DFT results

CaGa2Te4 in Cccm; DD-RSH-CAM with spin-orbit coupling; calculated excess of the least direct gap over the band gap by DD-RSH-CAM 0.27 eV
Zr3SiO8 in I-42m, #121; DD-RSH-CAM with spin-orbit coupling; calculated excess of the least direct gap over the band gap by DD-RSH-CAM 0.21 eV